At the HSE06-D3(BJ)//r2SCAN+rVV10 level, the reaction AsH3(g) + Cl* → AsH2* + HCl(g) (exchange with a surface group; the two bonds swap partners) at a surface Si atom on Cl-terminated Si(001)-(2×1) (lateral cell size 2.36 nm²) (remark: not checked against measurements) shows an adsorption energy before reaction (negative if bound) of -0.19 eV, a reaction energy (from the separated reactants to the separated products) of 0.17 eV and a reaction energy (from the separated reactants to the adsorbed products, before desorption) of 0.34 eV.